Computed values

Q: What does r2SCAN+rVV10 give for an unsupported 8-cation-layer (011) slab cleaved from ferroelectric o-HfO2 (Pca21) (polar axis along c, 3 NH3 adsorbed on each surface per 37 Å² cell) (remark: not checked against measurements; some molecules are loosely bound and turn easily; sensitive to the arrangement of H)?
A: The vacuum level at the polarization's positive face minus that at its negative face is -1.18 eV.

Task: estimate the ωB97M-V//PBE0-D3(BJ) result for the gas-phase reaction Sr(dmamp)2 → Sr(dmamp) + dmamp (dmamp: 1-dimethylamino-2-methyl-2-propoxo) (remark: not checked against measurements).
Answer: bond dissociation enthalpy at 298 K 438.4 kJ/mol, Gibbs energy of reaction at 298 K and 1 bar 375 kJ/mol, Gibbs energy of reaction at 500 K and 1 bar 328 kJ/mol and Gibbs energy of reaction at 700 K and 1 bar 282 kJ/mol

Task: estimate the r2SCAN+rVV10 + transition-state theory with a kT/h prefactor result for an O vacancy near the interface of amorphous SiO2 on monolayer MoS2 (2.5 Å into the amorphous SiO2 from interface 1, total charge +1, reaction: Si-H-Si → Si-Si + H on a nearby anion) (remark: one path at one site in one model; may include a change elsewhere in the stack; not checked against measurements).
Answer: log10 of the zero-point-corrected forward rate per second (at 125 °C) -21.7 and log10 of the zero-point-corrected forward rate per second (at 400 °C) -7.4

Task: estimate the scalar-relativistic Hartree-Fock result for an isolated pair of neutral Al and Au atoms (lowest electronic state found, head-on collision, by centre-of-mass energy) (remark: not checked against measurements).
Answer: distance of closest approach (at 1000 eV) 0.568 Å and distance of closest approach (at 3000 eV) 0.3955 Å

Q: What does HSE06 on r2SCAN geometries give for an O atom (bonded to 3 In and 1 Zn; 3.15 Å from the defect) at an O vacancy holding one H (charge +1; as H on metal; the missing O was bonded to 1 In and 3 Zn; nearest metals Zn at 1.7 Å, In at 2.2 Å, Zn at 2.4 Å, Zn at 2.5 Å and In at 3.3 Å) in a-In-Zn-O (cation ratio In:Zn = 1:1) (remark: such values missed their lab check; a learned potential made the glass)?
A: The quadrupole coupling C_Q of ¹⁷O is 1.06 MHz.

Task: estimate the optB88-vdW//rev-vdW-DF2 result for the reaction H2* + F* → HF* + H* on Ir(211) (remark: the same calculation in rev-vdW-DF2 missed its lab check; the program warned about an electronic state; the path may rise further; only an estimate, as no saddle converged).
Answer: activation barrier from the separately adsorbed reactants 0.11 eV

Q: What does ωB97M-V/SMD//B3LYP-D4 give for the aqueous cleavage of the Si-O bond of Si(CH3)(OH)2-OSi(OH)3 (a cluster model of a low-k organosilicate) by water (3 further explicit waters, in pure water, associative path) (remark: this method missed its lab check)?
A: The Gibbs energy of the reactant complex relative to the separated reactants (25 °C) is 3.4 kJ/mol, the Gibbs energy of the intermediate relative to the separated reactants (adduct, 25 °C) is 101.6 kJ/mol and the Gibbs energy of the product complex relative to the separated reactants (25 °C) is 22.6 kJ/mol.

Q: What does r2SCAN+rVV10 give for wurtzite-type AlN with zinc substituted on 4.17% and titanium on 4.17% of the cation sites (no applied stress, one SQS realization with cell contents Al44Zn2Ti2N48)?
A: The density is 3.437 g/cm³, the effective polar phonon frequency (perpendicular to c) is 661 cm-1 and the effective polar phonon frequency (along c) is 601 cm-1.

Q: What does GGA-PBEsol give for ZrO2 (polar orthorhombic Pca2₁) doped with Gd on 6.25% of the cation sublattice and charge-balanced by vacancies on 1.56% of O sites ((001) film, -3% biaxial strain, Zr30Gd2O63 SQS cell, single domain, axis 1 = long axis, axis 3 ∥ P (fluorite reference)) (remark: not checked against measurements)?
A: The elastic constant C44 is 67 GPa, the elastic constant C55 is 79 GPa and the elastic constant C66 is 123 GPa.

Task: estimate the r2SCAN-D4/SMD//B3LYP-D4 with 12 explicit outer waters result for the aqueous equilibrium [Ru(HO2)2(H2O)4]⁺ ⇌ [Ru(HO2)2(OH)(H2O)3] + H⁺ (ligand, in any protonation state: peroxide) (remark: the same calculation in ωB97M-V/SMD missed its lab check; the method's mean absolute error on like measurements is 2.6 log units).
Answer: pKa at 25 °C 5.1

Task: estimate the r2SCAN+rVV10 result for a regular silicon–oxygen bond near the interface of amorphous SiO2 deposited on amorphous InGaZnO4 (model 2) (2.1 Å into the amorphous SiO2 from interface 1, total charge 0, reaction: Si-O + a free H atom → Si• + H-O) (remark: one path at one site in one model; an end point may not be fully relaxed; a higher saddle may be missing; more than one step, with one saddle converged; not checked against measurements).
Answer: forward barrier 0.83 eV

Q: What does DLPNO-CCSD(T)/CBS//B3LYP-D4 plus ωB97M-V/SMD solvation give for the wet-etch reaction in which liquid water breaks the Si-Si bond of silicon modeled as a Si(SiH3)2(OH)-SiH3 cluster (extra explicit H2O: 2, medium: pure water, mechanism: direct with no adduct) (remark: this method missed its lab check)?
A: The Gibbs energy barrier at 25 °C (largest rise from the reactants or any minimum reached first) is 136.9 kJ/mol and the log10 of the Eyring rate per bond in s⁻¹ (25 °C, in pure water) is -11.2.

Q: What does RPBE//r2SCAN+rVV10 give for the reaction Cl(g) → Cl(surface) on initially clean Cu(110) after adsorption of 5.6 Cl atoms per nm² (0.72 nm² surface cell) (remark: r2SCAN+rVV10 missed its lab check)?
A: The mean reaction energy (from zero up to this coverage) is -3.14 eV.

Q: What does scalar-relativistic MP2 give for a pair of neutral Ne and W atoms in vacuum (lowest electronic state found, relative to the separated-atom limit) (remark: not checked against measurements)?
A: The interaction energy (0.7 Å apart) is 327.9 eV.

Task: estimate the LAK on r2SCAN geometries result for a Ga atom (neighbours O at 1.82, 1.92 and 1.92 Å; nearest metal Zn at 3.06 Å; 1.77 Å from the defect) with the most spin in its sphere at an O vacancy (charge +1; the missing O was bonded to 2 Ga and 1 Zn; nearest metals Ga at 1.8 Å, Zn at 2.2 Å, Ga at 2.9 Å, Zn at 2.9 Å and Ga at 3.2 Å) in amorphous Ga-Zn oxide (Ga:Zn = 1:1) (remark: a learned potential made the glass; this form is never the stable one in HSE06).
Answer: net s spin on the atom (in its PAW sphere) 0.140 electrons, net p spin on the atom (in its PAW sphere) 0.120 electrons and net d spin on the atom (in its PAW sphere) 0.000 electrons

Task: estimate the CCSD(T)//ωB97X-D3(BJ) result for Cl-atom loss on electron ionization of gaseous SO2Cl2 (products: SO2Cl⁺ + Cl + 2 e⁻) (remark: not checked against measurements).
Answer: thermochemical threshold energy at 0 K 12.39 eV

Task: estimate the RPBE//rev-vdW-DF2 result for the surface reaction Al(CH3)3F(ads) + TaF4(ads) → Al(CH3)2F(ads) + Ta(CH3)F4(ads) on Al-terminated Al3Ta(110) (remark: the saddle is only one stage's, and another may be higher; DFT didn't follow the whole path).
Answer: activation barrier from the separately adsorbed reactants 0.66 eV

Q: What does HSE06 on r2SCAN geometries give for an O atom (bonded to 2 In and 2 Zn; 2.44 Å from the defect) at an O vacancy holding one H (charge +1; as H on metal; the missing O was bonded to 2 In and 2 Zn; nearest metals In at 1.9 Å, Zn at 1.9 Å, In at 2.4 Å, Zn at 2.4 Å and Zn at 3.7 Å) in amorphous mixed oxide of indium, gallium and zinc in the atomic proportions 2:1:3 (remark: such values missed their lab check; a learned potential made the glass)?
A: The quadrupole coupling C_Q of ¹⁷O is 2.54 MHz.

Task: estimate the HSE06 + Boltzmann transport with a constant mean free path result for SrNi2Ge (P63/mmc) (r2SCAN structure) (remark: the same calculation in r2SCAN missed its lab check; so anisotropic that a polycrystal's value can lie far from the mean).
Answer: ordinary weak-field Hall coefficient at 295 K (negative if electron-like) (field along a) -1.38 ×10⁻¹⁰ m³/C, ordinary weak-field Hall coefficient at 295 K (negative if electron-like) (field along c) 0.588 ×10⁻¹⁰ m³/C and ordinary weak-field Hall coefficient at 295 K (negative if electron-like) (averaged over directions) -0.727 ×10⁻¹⁰ m³/C

Q: What does r2SCAN+rVV10 give for the reaction BH2* + H* → BH* + H2(g) (elimination from an adsorbed fragment; the group's H leaves with the other site's H, and its B atom bonds to that site) at two bonded surface atoms (Si-BH2 and Si-H) on otherwise H-terminated Si(110) (1.25 nm² supercell)?
A: The zero-point correction to the reaction energy (to the separated products) is -0.18 eV.

Task: estimate the HSE06 result for Ag_{Mg} in B1 magnesium oxide (lowest-energy configuration for each charge state) (remark: not checked against measurements).
Answer: relaxation volume (charge +1, Fermi level at the valence band top) 5.7 Å³ and relaxation volume (charge +1, Fermi level at the conduction band bottom) 16.0 Å³

Task: estimate the r2SCAN ΔSCF on r2SCAN+rVV10 geometries result for a surface O atom (bonded to H and 2 Ga; donating an H bond to O; 0.3 Å below the adsorbate-free surface's top heavy atom) beside reacted H2O2 (split into HO2 (on Zn) and H (on O)) on clean surface of InGaZnO4 in the amorphous phase (adsorbed at a surface density of 0.86 × 10¹⁴ per cm²) (remark: its lab check passed, but had no case like this; one small patch, and a learned potential made the glass; other products may be lower).
Answer: core-level O 1s binding energy (from the vacuum level of the adsorbate-free surface, calibrated to one measured line) 538.44 eV, core-level O 1s binding-energy shift (relative to the substrate's own line) 2.40 eV, initial-state part of the O 1s shift (relative to the substrate's own line) 1.52 eV and final-state (screening) part of the O 1s shift (relative to the substrate's own line) 0.88 eV

Q: What does r2SCAN molecular dynamics give for the recoil ejection of H from the surface of initially clean W(110) surface with H at a coverage of 4.7 × 10¹⁴ cm⁻² (outermost H atom with 3 H-W bonds to the surface, recoil along the outward surface normal, 0.85 nm² cell, 0 K) (remark: not checked against measurements)?
A: The outward kinetic energy left to the H once it has escaped (estimated after a recoil of 3.329 eV) is 0.08 eV and the outward kinetic energy left to the H once it has escaped (estimated after a recoil of 4.739 eV) is 1.53 eV.

Q: What does r2SCAN + a Boltzmann size-effect model give for L12 Mg3In (Pm-3m) ((110) top surface, current along [001], single crystal with fully diffuse surfaces) (remark: not checked against measurements; its bulk resistivity comes from a calculation that missed its lab check)?
A: The thin-film resistivity at 295 K (5 nm thick) is 14.7 μΩ cm, the thin-film resistivity at 295 K (10 nm thick) is 10.7 μΩ cm and the thin-film resistivity at 295 K (20 nm thick) is 8.44 μΩ cm.